Within DFT (r2SCAN), a freestanding (111) thin film (t = 0.4 nm) of zirconium mononitride (ZrN) (Fm3̄m, no. 225) (thickness 3 atomic layers, two Zr-terminated surfaces, T = 300 K, I ∥ [101̄], resolved by atomic-sphere weights) (remark: magnetic here, unlike the bulk, perhaps spuriously) is found to have a share of the ballistic conductance (layer 1 from the top, Zr) of 47.0 % and a share of the ballistic conductance (layer 2 from the top, N) of 6.0 %.
Within DFT (r2SCAN), a freestanding (101̄0) thin film (t = 1.12 nm) of molybdenum phosphide (MoP) (P6̄m2, no. 187) (8 atomic planes, asymmetric terminations, P-terminated upper surface with an ordered array of 9.7 F adatoms per nm², 300 K, current parallel to [0001], site-projected within atomic spheres) is found to have a share of the ballistic conductance (layer 6 from the top, Mo) of 13.4 %, a share of the ballistic conductance (layer 7 from the top, P) of 1.7 % and a share of the ballistic conductance (layer 8 from the top, Mo) of 27.3 %.
Within DFT (r2SCAN), a free-standing 1.35 nm thick (110) film of W (Im-3m) (6 atomic layers, 300 K, current along [1-1-1], by projection on atomic spheres) is found to have a share of the ballistic conductance (layer 1 from the top) of 25.2 %, a share of the ballistic conductance (layer 2 from the top) of 11.9 % and a share of the ballistic conductance (layer 3 from the top) of 12.9 %.
Within DFT (r2SCAN), a freestanding (112) thin film (t = 1.74 nm) of tantalum phosphide (TaP) (I4₁md, no. 109) (thickness: 16 atomic layers, faces: nonequivalent, top termination: Ta, T: 300 K, current direction: [11̄0], projection: atomic spheres) (remark: magnetic here, unlike the bulk, perhaps spuriously; functionals differ widely on its moments) is found to have a share of the ballistic conductance (layer 13 from the top, Ta) of 6.9 %, a share of the ballistic conductance (layer 14 from the top, P) of 0.8 %, a share of the ballistic conductance (layer 15 from the top, Ta) of 22.0 % and a share of the ballistic conductance (layer 16 from the top, P) of 1.9 %.
A freestanding (111) thin film (t = 4.04 nm) of nickel disilicide (NiSi₂) (Fm3̄m, no. 225) (39-atomic-layer slab, Si-terminated on both sides, unrelaxed spacing of 0.78 Å to the subsurface Ni layer, T = 300 K, transport along [101̄], projected onto atomic spheres) was studied in DFT (r2SCAN), where its share of the ballistic conductance (layer 31 from the top, Si) equals 1.5 %, its share of the ballistic conductance (layer 32 from the top, Ni) equals 5.2 %, its share of the ballistic conductance (layer 33 from the top, Si) equals 1.3 %, its share of the ballistic conductance (layer 34 from the top, Si) equals 1.4 %, its share of the ballistic conductance (layer 35 from the top, Ni) equals 4.4 % and its share of the ballistic conductance (layer 36 from the top, Si) equals 1.1 %.
A free-standing 1.07 nm thick (111) film of NiAl (Pm-3m) (13 atomic layers, both faces Al-terminated, with 7.1 Cl atoms/nm² adsorbed in an ordered layer on the top face, 300 K, current along [10-1], by projection on atomic spheres) was studied in DFT (r2SCAN), where its share of the ballistic conductance (layer 6 from the top, Ni) equals 15.9 %, its share of the ballistic conductance (layer 7 from the top, Al) equals 1.5 %, its share of the ballistic conductance (layer 8 from the top, Ni) equals 17.2 %, its share of the ballistic conductance (layer 9 from the top, Al) equals 1.2 %, its share of the ballistic conductance (layer 10 from the top, Ni) equals 14.6 % and its share of the ballistic conductance (layer 11 from the top, Al) equals 1.5 %.
Within DFT (r2SCAN), a freestanding (110) thin film (t = 1.12 nm) of molybdenum (Mo) (Im3̄m, no. 229) (5 layers of atoms, upper face decorated with ordered nitrogen adatoms (7.1 nm⁻²), J ∥ [11̄1̄], T = 300 K, decomposed by projected weight in spheres around the atoms) is found to have a share of the ballistic conductance (on the adsorbed N) of 1.5 %, a share of the ballistic conductance (layer 1 from the top) of 21.3 %, a share of the ballistic conductance (layer 2 from the top) of 14.1 %, a share of the ballistic conductance (layer 3 from the top) of 14.9 %, a share of the ballistic conductance (layer 4 from the top) of 15.6 % and a share of the ballistic conductance (layer 5 from the top) of 32.6 %.
Within DFT (r2SCAN), a freestanding (110) thin film (t = 2.83 nm) of copper dialuminide (CuAl₂) (I4/mcm, no. 140) (27-atomic-layer slab, Al-terminated on both sides, unrelaxed spacing of 0.77 Å to the subsurface Cu layer, T = 300 K, transport along [001], projected onto atomic spheres) is found to have a share of the ballistic conductance (layer 7 from the top, Al) of 1.7 %, a share of the ballistic conductance (layer 8 from the top, Al) of 3.1 %, a share of the ballistic conductance (layer 9 from the top, Al) of 1.6 %, a share of the ballistic conductance (layer 10 from the top, Cu) of 7.9 %, a share of the ballistic conductance (layer 11 from the top, Al) of 1.6 % and a share of the ballistic conductance (layer 12 from the top, Al) of 3.2 %.
A free-standing wire, 1.26 nm across and running along [110], of molybdenum disilicide (MoSi₂) (I4/mmm, no. 139) (42-atom Mo₁₄Si₂₈ repeat unit, axial transport at 300 K, atomic-sphere projection) was studied in DFT (r2SCAN) (remark: magnetic here, unlike the bulk, perhaps spuriously; functionals differ widely on its moments; its moments gain little, and may vanish with more k-points), where its share of the ballistic conductance (on the undercoordinated atoms) equals 84.0 %.
A freestanding (001) thin film (t = 1.07 nm) of titanium disilicide (TiSi₂) (Fddd, no. 70) (axes chosen so that a < b < c, slab of 5 atomic layers, ordered F overlayer adsorbed on top at a coverage of 5.1 nm⁻², at 300 K, current in the [11̄0] direction, from atomic-sphere projections) was studied in DFT (r2SCAN), where its share of the ballistic conductance (on the adsorbed F) equals 1.1 %, its share of the ballistic conductance (layer 1 from the top, Ti/Si) equals 16.0 %, its share of the ballistic conductance (layer 2 from the top, Ti/Si) equals 17.9 %, its share of the ballistic conductance (layer 3 from the top, Ti/Si) equals 18.1 %, its share of the ballistic conductance (layer 4 from the top, Ti/Si) equals 15.8 % and its share of the ballistic conductance (layer 5 from the top, Ti/Si) equals 31.1 %.
A free-standing 0.76 nm thick (10-10) film of TaN (P-6m2) (6 atomic layers, unlike faces with the top one Ta-terminated, 300 K, current along [0001], by projection on atomic spheres) was studied in DFT (r2SCAN), where its share of the ballistic conductance (layer 1 from the top, Ta) equals 63.7 %, its share of the ballistic conductance (layer 2 from the top, N) equals 5.6 %, its share of the ballistic conductance (layer 3 from the top, Ta) equals 12.2 %, its share of the ballistic conductance (layer 4 from the top, N) equals 1.1 %, its share of the ballistic conductance (layer 5 from the top, Ta) equals 14.0 % and its share of the ballistic conductance (layer 6 from the top, N) equals 3.4 %.
Within DFT (r2SCAN), a free-standing wire, 0.64 nm across and running along [001], of dinickel silicide (Ni₂Si) (Pnma, no. 62) (21-atom Ni₁₄Si₇ repeat unit, axial transport at 300 K, atomic-sphere projection) (remark: gapped, so only thermal carriers conduct and the value is very unsure) is found to have a share of the ballistic conductance (on the undercoordinated atoms) of 88.0 %.
Within DFT (r2SCAN), a freestanding (100) thin film (t = 1.16 nm) of iridium (Ir) (Fm3̄m, no. 225) (6 layers of atoms, upper face decorated with ordered fluorine adatoms (6.7 nm⁻²), J ∥ [011], T = 300 K, decomposed by projected weight in spheres around the atoms) is found to have a share of the ballistic conductance (on the adsorbed F) of 0.9 %, a share of the ballistic conductance (layer 1 from the top) of 18.1 %, a share of the ballistic conductance (layer 2 from the top) of 14.7 %, a share of the ballistic conductance (layer 3 from the top) of 15.5 %, a share of the ballistic conductance (layer 4 from the top) of 15.1 % and a share of the ballistic conductance (layer 5 from the top) of 16.2 %.
Within DFT (r2SCAN), a freestanding (001) thin film (t = 1.77 nm) of niobium arsenide (NbAs) (I4₁md, no. 109) (12 atomic layers thick, inequivalent surfaces, Nb termination on top, 300 K, current along the high-conductivity in-plane <100> axis, atomic-sphere projection) (remark: magnetic here, unlike the bulk, perhaps spuriously) is found to have a share of the ballistic conductance (layer 7 from the top, Nb) of 12.2 %, a share of the ballistic conductance (layer 8 from the top, As) of 1.5 %, a share of the ballistic conductance (layer 9 from the top, Nb) of 9.5 %, a share of the ballistic conductance (layer 10 from the top, As) of 2.0 %, a share of the ballistic conductance (layer 11 from the top, Nb) of 11.8 % and a share of the ballistic conductance (layer 12 from the top, As) of 11.0 %.
Within DFT (r2SCAN), a free-standing wire, 0.75 nm across and running along [111], of aluminum (Al) (Fm3̄m, no. 225) (19 atoms/cell, 300 K, I ∥ wire axis, site-projected within atomic spheres) is found to have a share of the ballistic conductance (on the undercoordinated atoms) of 88.0 %.
A freestanding (010) thin film (t = 1.17 nm) of nickel monosilicide (NiSi) (Pnma, no. 62) (7 layers of atoms, upper face decorated with ordered fluorine adatoms (3.5 nm⁻²), J ∥ [100], T = 300 K, decomposed by projected weight in spheres around the atoms) was studied in DFT (r2SCAN), where its share of the ballistic conductance (layer 6 from the top, Ni/Si) equals 13.9 % and its share of the ballistic conductance (layer 7 from the top, Ni/Si) equals 18.7 %.
A free-standing 1.2 nm thick (110) film of TiN (Fm-3m) (8 atomic layers, 300 K, current along [1-10], by projection on atomic spheres) was studied in DFT (r2SCAN), where its share of the ballistic conductance (layer 1 from the top, Ti/N) equals 17.6 %, its share of the ballistic conductance (layer 2 from the top, Ti/N) equals 10.6 %, its share of the ballistic conductance (layer 3 from the top, Ti/N) equals 9.1 % and its share of the ballistic conductance (layer 4 from the top, Ti/N) equals 12.6 %.
A free-standing 0.94 nm thick (110) film of Nb (Im-3m) (4 atomic layers, 300 K, current along [1-1-1], by projection on atomic spheres) was studied in DFT (r2SCAN), where its share of the ballistic conductance (layer 1 from the top) equals 29.2 % and its share of the ballistic conductance (layer 2 from the top) equals 20.8 %.
Within DFT-PBEsol, a free-standing wire, 0.73 nm across and running along [100], of cobalt (Co) (Fm3̄m, no. 225) (14 atoms/cell, 300 K, I ∥ wire axis, site-projected within atomic spheres) is found to have a share of the ballistic conductance (on the undercoordinated atoms) of 85.0 %.
A free-standing wire, 0.73 nm across and running along [0001], of osmium (Os) (P6₃/mmc, no. 194) (13 atoms/cell, 300 K, I ∥ wire axis, site-projected within atomic spheres) was studied in DFT (r2SCAN) (remark: magnetic here, unlike the bulk, perhaps spuriously; functionals differ widely on its moments; a lower magnetic state may have been missed), where its share of the ballistic conductance (on the undercoordinated atoms) equals 94.0 %.
Within DFT (r2SCAN), a freestanding (100) thin film (t = 3.93 nm) of copper (Cu) (Fm3̄m, no. 225) (22 ML, T = 300 K, I ∥ [011], atomic-sphere projection) is found to have a share of the ballistic conductance (layer 1 from the top) of 4.2 %, a share of the ballistic conductance (layer 2 from the top) of 4.4 %, a share of the ballistic conductance (layer 3 from the top) of 4.6 %, a share of the ballistic conductance (layer 4 from the top) of 4.7 %, a share of the ballistic conductance (layer 5 from the top) of 4.6 % and a share of the ballistic conductance (layer 6 from the top) of 4.6 %.
Within DFT (r2SCAN), a freestanding (100) thin film (t = 1.14 nm) of metallic rhodium (Rh) (Fm3̄m, no. 225) (6 layers of atoms, upper face decorated with ordered nitrogen adatoms (6.9 nm⁻²), J ∥ [011], T = 300 K, decomposed by projected weight in spheres around the atoms) is found to have a share of the ballistic conductance (layer 6 from the top) of 18.7 %.
Within DFT (r2SCAN), a freestanding (110) thin film (t = 3.01 nm) of cobalt disilicide (CoSi₂) (Fm3̄m, no. 225) (16 ML, T = 300 K, I ∥ [11̄0], atomic-sphere projection) is found to have a share of the ballistic conductance (layer 7 from the top, Co/Si) of 6.2 % and a share of the ballistic conductance (layer 8 from the top, Co/Si) of 6.6 %.
Within DFT (r2SCAN), a freestanding (111) thin film (t = 4.98 nm) of elemental silver (Ag) (Fm3̄m, no. 225) (21 ML, T = 300 K, I ∥ [101̄], atomic-sphere projection) is found to have a share of the ballistic conductance (layer 1 from the top) of 4.7 %, a share of the ballistic conductance (layer 2 from the top) of 4.7 %, a share of the ballistic conductance (layer 3 from the top) of 4.7 %, a share of the ballistic conductance (layer 4 from the top) of 4.8 %, a share of the ballistic conductance (layer 5 from the top) of 4.8 % and a share of the ballistic conductance (layer 6 from the top) of 4.8 %.
A free-standing 1.71 nm thick (0001) film of Ru (P63/mmc) (8 atomic layers, with 7.9 N atoms/nm² adsorbed in an ordered layer on the top face, 300 K, current along [11-20], by projection on atomic spheres) was studied in DFT (r2SCAN), where its share of the ballistic conductance (on the adsorbed N) equals 1.1 %, its share of the ballistic conductance (layer 1 from the top) equals 12.0 %, its share of the ballistic conductance (layer 2 from the top) equals 12.3 %, its share of the ballistic conductance (layer 3 from the top) equals 10.8 %, its share of the ballistic conductance (layer 4 from the top) equals 11.7 % and its share of the ballistic conductance (layer 5 from the top) equals 12.2 %.
A freestanding (111) thin film (t = 1.89 nm) of scandium trialuminide (Al₃Sc) (Pm3̄m, no. 221) (8 layers of atoms, upper face decorated with ordered fluorine adatoms (3.5 nm⁻²), J ∥ [101̄], T = 300 K, decomposed by projected weight in spheres around the atoms) was studied in DFT (r2SCAN), where its share of the ballistic conductance (on the adsorbed F) equals 0.9 %, its share of the ballistic conductance (layer 1 from the top, Al/Sc) equals 14.5 %, its share of the ballistic conductance (layer 2 from the top, Al/Sc) equals 13.6 %, its share of the ballistic conductance (layer 3 from the top, Al/Sc) equals 10.6 %, its share of the ballistic conductance (layer 4 from the top, Al/Sc) equals 10.6 % and its share of the ballistic conductance (layer 5 from the top, Al/Sc) equals 10.4 %.
A free-standing wire, 1.01 nm across and running along [100], of tantalum arsenide (TaAs) (I4₁md, no. 109) (16-atom Ta₈As₈ repeat unit, axial transport at 300 K, atomic-sphere projection) was studied in DFT (r2SCAN) (remark: partly reconstructed from the ideal cut), where its share of the ballistic conductance (on the undercoordinated atoms) equals 70.0 %.
Within DFT (r2SCAN), a freestanding (100) thin film (t = 1.1 nm) of cobalt monosilicide (CoSi) (P2₁3, no. 198) (20 atomic layers, Co/Si termination on both surfaces, each cut 0.87 Å above the next Co/Si layer, ordered F adlayer on the top surface at 5.2 atoms/nm², T = 300 K, transport along the higher-conductance in-plane <100> direction, projected onto atomic spheres) (remark: magnetic here, unlike the bulk, perhaps spuriously; functionals differ widely on its moments) is found to have a share of the ballistic conductance (layer 6 from the top, Si) of 0.3 %, a share of the ballistic conductance (layer 7 from the top, Si) of 0.6 %, a share of the ballistic conductance (layer 8 from the top, Co) of 6.5 %, a share of the ballistic conductance (layer 9 from the top, Co) of 8.3 %, a share of the ballistic conductance (layer 10 from the top, Si) of 0.4 % and a share of the ballistic conductance (layer 11 from the top, Si) of 0.5 %.
Within DFT (r2SCAN), a free-standing wire, 0.65 nm across and running along [0001], of niobium disilicide (NbSi₂) (P6₂22, no. 180) (15-atom Nb₅Si₁₀ repeat unit, axial transport at 300 K, atomic-sphere projection) (remark: partly reconstructed from the ideal cut) is found to have a share of the ballistic conductance (on the undercoordinated atoms) of 92.0 %.
A freestanding (001) thin film (t = 1.07 nm) of titanium trialuminide (Al₃Ti) (I4/mmm, no. 139) (D022 structure, 5 atomic layers, both faces Al-terminated, 300 K, current along [010], by projection on atomic spheres) was studied in DFT (r2SCAN), where its share of the ballistic conductance (layer 1 from the top, Al) equals 10.1 %, its share of the ballistic conductance (layer 2 from the top, Al/Ti) equals 38.7 % and its share of the ballistic conductance (layer 3 from the top, Al) equals 2.2 %.
Within DFT (r2SCAN), a free-standing 1.04 nm diameter [111] nanowire of RhSi (P213) (54 atoms per repeat, as Rh27Si27, 300 K, current along the wire, by projection on atomic spheres) (remark: partly reconstructed from the ideal cut) is found to have a share of the ballistic conductance (on the undercoordinated atoms) of 82.0 %.
Within DFT (r2SCAN), a freestanding (111) thin film (t = 1.69 nm) of PtAl (P2₁3, no. 198) (asymmetric slab of 24 atomic layers, Pt-terminated top surface cut 0.87 Å above the next Al layer, T = 300 K, transport along [101̄], projected onto atomic spheres) is found to have a share of the ballistic conductance (layer 19 from the top, Pt) of 9.3 %, a share of the ballistic conductance (layer 20 from the top, Al) of 0.6 %, a share of the ballistic conductance (layer 21 from the top, Pt) of 2.5 %, a share of the ballistic conductance (layer 22 from the top, Al) of 1.9 %, a share of the ballistic conductance (layer 23 from the top, Pt) of 11.3 % and a share of the ballistic conductance (layer 24 from the top, Al) of 1.2 %.